First-principles data

At the r2SCAN+U+rVV10 level, VMoCl6 [R-3, rhombohedral] shows a net magnetic moment of 0.6 μB/atom.